DFT results

DFT-PBEsol predicts that Sr2CoGe [R3m] (+2% uniaxial strain along [0001]) has an average volume per atom of 30 Å^3/atom. PET-MAD-S 1.6 (machine-learned potential) gives monoclinic Ca2N2Br [C2/c] (-1% biaxial strain parallel to (010)) an average volume per atom of 18 Å^3/atom. DFT-HSE06 predicts that monoclinic Cu2B2SSe3 [Pc] has an energy difference ΔE with respect to the C2 arrangement having 50% dissimilar-atom pairs of 3.901 meV/atom. DFT-HSE06 predicts that BeCdZnSe3 [Imm2] (-2.4% uniaxial strain along [010]) has a maximum first-shell Be–neighbour separation r_max of 2.295 Å and a strain averaged over the two transverse directions of 0.641 %. DFT-r2SCAN gives cubic Ni2GeO4 [Fd-3m] (+3% strain along the [110] axis, no transverse cell relaxation) a largest single-site spin moment (m_max) of 1.666 μ_B, an E_strain of 8.285 meV/atom and a σ_uniaxial (tensile > 0) of 9.269 GPa. Experiment gives unstrained Ni2GeO4 (cubic, Fd-3m) an ordered moment of 2.2 μB (for Ni, 4.2 K). SevenNet-l3i5 (machine-learned potential) gives tetragonal Co4PtAl5 [P4/mmm] (-1.6% biaxial strain parallel to (001)) an E_strain of 3.417 meV/atom and a mean in-plane stress (negative in compression) of -2.796 GPa. PET-MAD-S 1.6 (machine-learned potential) predicts that monoclinic Mg3SnPb2As3Sb3 [Cm] (keeping the Cd3SnPb2As3Sb3 lattice) has a shear modulus (VRH average) of 14.95 GPa, a Young's modulus (Voigt–Reuss–Hill average) of 39.28 GPa, a Poisson's ratio (Voigt–Reuss–Hill average) of 0.313, a longitudinal acoustic velocity (polycrystalline average) of 3.281 km s⁻¹, a vt (polycrystal) of 1.710 km s⁻¹ and an elastic-constant Debye temperature TD of 178.8 K. PET-MAD-S 1.6 (machine-learned potential) predicts that orthorhombic Fr9Bi2Sb [Immm] (-2.25% biaxial strain parallel to (010)) (remark: doubtful: it relaxed to a cell whose proportions differ from the given one's by over 8%) has an E_strain of 4.588 meV/atom and a mean in-plane stress (negative in compression) of -0.543 GPa. PET-OMat-S (machine-learned potential) predicts that orthorhombic Sr3NbN3 [Cmcm] has an average volume per atom of 20 Å^3/atom. MVS gives rhombohedral PdHg2Zn2 [R-3m] a reflectance at 589 nm of 60.90 %, a refractive index at 589 nm of 2.249, an extinction coefficient κ (λ = 589 nm) of 3.529, a refractive index at 193 nm of 0.644 and an extinction coefficient κ (λ = 193 nm) of 1.729. SCAN predicts that BaRuO4 [I41/amd] has a magnetic moment per atom of 0.0 μ_B/atom. r2SCAN+SOC predicts that tetragonal La3AuN3 [P4/mmm] has an electronic density of states near the Fermi level (within about 0.2 eV) of 0.250 states/eV per atom. MS0 gives tetragonal MgZnGa [I4mm] (remark: doubtful: it relaxed to a cell whose proportions differ from the given one's by over 8%) an E_f of -0.1 eV atom⁻¹. DFT-PBEsol predicts that orthorhombic MnB4 [Pnnm] (+2.25% [100] uniaxial strain) has a reflectance at 589 nm of 41.98 %, a refractive index at 589 nm of 4.301, a refractive index at 193 nm of 2.165 and an extinction coefficient κ (λ = 193 nm) of 1.822. rVV10 gives C7H8O2Te [P-1] an average volume per atom of 11 Å^3/atom. mBEEF predicts that tetragonal HfIr [P4/mmm] (keeping the NbIr lattice) has an electronic density of states near the Fermi level (within about 0.2 eV) of 0.716 states/eV per atom and a ⟨vF⟩ of 6.862 10⁵ m/s.